Compound & Symmetry & Case & Method & Remark & E_a of Os net-transport diffusivity (not tracer) at 300 °C, ⊥ c [eV] & Base-10 logarithm of the in-plane (basal) diffusion coefficient of Os for net transport rather than tracer motion, in cm²/s, at 100 °C & Base-10 logarithm of the in-plane (basal) diffusion coefficient of Os for net transport rather than tracer motion, in cm²/s, at 300 °C & Base-10 logarithm of the in-plane (basal) diffusion coefficient of Os for net transport rather than tracer motion, in cm²/s, at 400 °C \\
\hline
Os2Al3 & #139 & 0.2 at.% Al-rich & RPBE + transition-state theory with r²SCAN vibrations & the same calculation in r2SCAN missed its lab check on diffusion in compounds; uses lower magnetic states in which it wasn't relaxed; a lower path may exist & 2.63 & -41.3 & -29.0 & -25.5 \\